Relaxed structures from a DFT study of Be on B's site next to C on As's site in BAs (F-43m)

They can include metastable forms and reference structures, such as a clean host or a free molecule. Learned potentials proposed many of the starting structures, and made any amorphous part.

A periodic cell (As127B127BeC, charge -2), relaxed in r2SCAN:
256
Lattice="-9.5691 9.5691 9.5691 9.5691 -9.5691 9.5691 9.5691 9.5691 -9.5691" pbc="T T T"
Be 9.33 9.331 -9.33
C 8.267 8.268 -8.267
B 9.324 7.36 -7.36
B 7.359 9.325 -7.36
As 8.362 6.015 -6.014
As 13.138 5.991 -5.99
As 6.014 8.363 -6.014
As 10.701 8.386 -6.045
As 8.385 10.703 -6.046
As 5.99 13.139 -5.991
B 4.777 4.779 -4.778
B 9.553 4.805 -4.805
B 14.34 4.793 -4.792
B 7.164 7.165 -4.786
B 11.917 7.189 -4.825
B 4.804 9.554 -4.805
B 7.188 11.918 -4.825
B 4.792 14.341 -4.792
As 3.582 3.583 -3.582
As 8.368 3.598 -3.597
As 13.15 3.593 -3.592
As 5.976 5.978 -3.585
As 10.754 5.987 -3.602
As 3.597 8.369 -3.597
As 8.37 8.372 -3.6
As 5.986 10.755 -3.602
As 3.592 13.151 -3.592
B 4.774 2.384 -2.383
B 9.565 2.397 -2.397
B 14.347 2.398 -2.397
B 2.383 4.775 -2.383
B 7.17 4.781 -2.39
B 11.952 4.792 -2.401
B 4.78 7.171 -2.39
B 9.563 7.18 -2.398
B 2.396 9.566 -2.397
B 7.179 9.564 -2.398
B 4.791 11.953 -2.401
B 2.396 14.348 -2.397
As 3.571 1.189 -1.188
As 8.37 1.198 -1.197
As 13.16 1.196 -1.195
As 17.919 1.178 -1.178
As 1.188 3.572 -1.188
As 5.975 3.585 -1.193
As 10.763 3.59 -1.199
As 15.538 3.595 -1.194
As 3.584 5.976 -1.193
As 8.37 5.981 -1.198
As 13.148 5.985 -1.199
As 1.197 8.372 -1.197
As 5.98 8.372 -1.198
As 10.762 8.375 -1.199
As 3.589 10.765 -1.199
As 8.373 10.763 -1.199
As 5.983 13.149 -1.199
As 1.195 13.161 -1.195
As 3.594 15.54 -1.194
As 1.177 17.92 -1.178
B 4.776 -0.003 0.004
B 9.568 0.001 0
B 14.361 0.006 -0.005
B 2.375 2.376 0.022
B 7.173 2.391 0.003
B 11.962 2.391 -0.004
B 16.73 2.396 -0.024
B -0.004 4.778 0.004
B 4.781 4.782 0.007
B 9.567 4.784 -0.001
B 14.345 4.789 -0.007
B 2.39 7.174 0.003
B 7.176 7.177 0.001
B 11.956 7.179 -0.002
B 0 9.57 0
B 4.783 9.568 -0.001
B 2.39 11.963 -0.004
B 7.178 11.957 -0.002
B 4.788 14.346 -0.007
B 0.005 14.362 -0.005
B 2.395 16.731 -0.024
As 3.57 -1.193 1.194
As 8.371 -1.196 1.196
As 13.169 -1.197 1.198
As 15.614 1.134 1.184
As 1.177 1.178 1.218
As 5.975 1.196 1.199
As 10.767 1.194 1.195
As -1.195 3.571 1.194
As 3.582 3.583 1.198
As 8.372 3.588 1.198
As 13.176 3.568 1.193
As 1.195 5.976 1.199
As 5.98 5.981 1.198
As 10.769 5.975 1.197
As -1.197 8.372 1.196
As 3.587 8.373 1.198
As 8.372 8.374 1.198
As 1.193 10.768 1.195
As 5.974 10.77 1.197
As -1.199 13.17 1.198
As 3.566 13.178 1.193
As 1.132 15.615 1.184
B 4.774 -2.386 2.386
B 9.567 -2.392 2.393
B 14.355 -2.404 2.404
B 2.395 0.024 2.408
B 7.174 0.003 2.396
B 11.966 -0.005 2.39
B 14.393 2.349 2.38
B 0.023 2.396 2.408
B 4.784 2.395 2.401
B 9.57 2.388 2.39
B -2.387 4.775 2.386
B 2.394 4.785 2.401
B 7.178 4.787 2.397
B 11.972 4.77 2.389
B 0.002 7.175 2.396
B 4.786 7.179 2.397
B 9.571 7.174 2.395
B -2.393 9.568 2.393
B 2.387 9.572 2.39
B 7.173 9.572 2.395
B -0.006 11.967 2.39
B 4.769 11.973 2.389
B -2.405 14.356 2.405
B 2.348 14.394 2.38
As 8.37 -3.588 3.589
As 13.154 -3.591 3.592
As 5.974 -1.194 3.589
As 10.766 -1.197 3.589
As 3.594 1.195 3.599
As 8.372 1.201 3.595
As 13.171 1.186 3.583
As 1.194 3.595 3.599
As 5.981 3.593 3.596
As 10.768 3.58 3.585
As -1.195 5.976 3.589
As 3.592 5.983 3.596
As 8.374 5.981 3.594
As 13.161 5.974 3.587
As -3.589 8.371 3.589
As 1.2 8.373 3.595
As 5.98 8.375 3.594
As 10.764 8.371 3.594
As -1.199 10.767 3.589
As 3.579 10.769 3.585
As 8.37 10.765 3.593
As -3.593 13.155 3.592
As 1.185 13.172 3.583
As 5.973 13.162 3.587
B 9.561 -4.787 4.787
B 7.172 -2.39 4.783
B 11.958 -2.398 4.788
B 0.005 0.006 4.776
B 4.788 0.008 4.793
B 9.569 -0.001 4.785
B 2.396 2.397 4.791
B 7.179 2.404 4.799
B 11.97 2.384 4.778
B 0.007 4.789 4.793
B 4.792 4.793 4.798
B 9.576 4.777 4.781
B -2.391 7.173 4.783
B 2.403 7.18 4.799
B 7.182 7.184 4.795
B 11.963 7.169 4.785
B -4.788 9.562 4.787
B -0.002 9.57 4.785
B 4.776 9.577 4.781
B 9.565 9.566 4.792
B -2.399 11.959 4.788
B 2.383 11.971 4.778
B 7.168 11.964 4.785
As 8.37 -5.986 5.987
As 5.973 -3.586 5.977
As 10.761 -3.593 5.985
As 3.566 -1.193 5.961
As 8.371 -1.196 5.982
As 1.194 1.196 5.978
As 5.983 1.2 5.99
As 10.767 1.196 5.979
As -1.194 3.568 5.961
As 3.592 3.593 5.987
As 8.375 3.609 6.002
As -3.588 5.974 5.977
As 1.199 5.984 5.99
As 5.99 5.991 6
As 10.763 5.971 5.975
As -5.987 8.371 5.987
As -1.197 8.372 5.982
As 3.607 8.376 6.002
As 8.375 8.376 5.999
As -3.594 10.762 5.985
As 1.194 10.768 5.979
As 5.969 10.764 5.975
B 9.547 -7.193 7.194
B 7.168 -4.784 7.175
B 4.769 -2.389 7.165
B 9.565 -2.395 7.179
B 2.39 0.005 7.175
B 7.178 0.002 7.181
B 0.004 2.391 7.175
B 4.791 2.402 7.186
B 9.573 2.394 7.178
B -2.39 4.77 7.165
B 2.4 4.792 7.186
B 7.188 4.825 7.22
B -4.785 7.169 7.175
B 0.001 7.179 7.181
B 4.824 7.189 7.22
B 9.592 7.162 7.174
B -7.194 9.548 7.194
B -2.396 9.567 7.179
B 2.393 9.574 7.179
B 7.161 9.593 7.174
As 8.37 -3.593 8.374
As 5.974 -1.196 8.369
As 3.589 1.199 8.374
As 8.373 1.199 8.376
As 1.198 3.59 8.374
As 5.986 3.603 8.384
As -1.197 5.975 8.369
As 3.602 5.987 8.384
As 8.385 6.046 8.436
As -3.594 8.371 8.374
As 1.198 8.375 8.376
As 6.045 8.386 8.436
B 7.173 -2.394 9.567
B 0 0.001 9.569
B 4.783 0.001 9.57
B 2.396 2.397 9.573
B 7.179 2.398 9.575
B 0 4.784 9.57
B 4.804 4.805 9.585
B -2.396 7.174 9.567
B 2.397 7.18 9.575
B 7.359 7.36 9.813
As 5.98 -3.593 10.764
As 3.587 -1.197 10.766
As 1.197 1.198 10.767
As 5.98 1.198 10.767
As -1.198 3.588 10.766
As 3.596 3.598 10.769
As -3.595 5.981 10.764
As 1.197 5.981 10.767
As 6.014 6.015 10.775
B 4.786 -2.396 11.96
B 2.39 -0.003 11.965
B -0.004 2.391 11.965
B 4.78 2.39 11.968
B -2.397 4.787 11.96
B 2.389 4.781 11.968
As 3.584 1.193 13.163
As 1.192 3.585 13.162
B 2.383 2.384 14.363
As 1.188 1.189 15.567
